First-principles data

Task: estimate the ωB97M-V//ωB97X-D3(BJ) result for Cl atom elimination from FeCl(CO) upon gas-phase electron capture to leave the Fe(CO)⁻ anion (remark: not checked against measurements; spin-contaminated).
Answer: thermochemical threshold at 0 K 4.01 eV